AlN (aluminum nitride), (V_Al–Be_Al) defect complex, charge -1, spin 3/2, about Cs symmetry, nucleus: Al with 4 N at 1.87 to 1.91 Å, 3.67 Å from the atom with the most spin, mean of 2 alike by PBEsol on HSE06 geometries (remark: a state with opposed spins is lower; the ground state is unsure; the isotropic part lacks core polarization) -> isotropic ²⁷Al hyperfine coupling a -7.49 MHz, axial ²⁷Al hyperfine coupling b (A∥ = a + 2b) 0.32 MHz
corundum (aluminum oxide), (Y_Al–Si_Al) defect complex, charge 0, spin 1/2, about C3 symmetry, nucleus: Al with 6 O at 1.77 to 2.11 Å, 2.91 Å from the atom with the most spin, mean of 3 alike by DD-PBE0 on HSE06 geometries (remark: this charge is never the stable one; the isotropic part lacks core polarization) -> isotropic ²⁷Al hyperfine coupling a -3.99 MHz, axial ²⁷Al hyperfine coupling b (A∥ = a + 2b) 0.57 MHz